Computed values

Formula & Space group & Case & Theory & Remark & Displacement of Ir from the lattice site [Å] \\
\hline
zinc-blende GaAs & F-43m & Ir on Ga's site, charge +1, 1 unpaired electron & r2SCAN & rough, as its electronic state depends on the k-points & 0.04 \\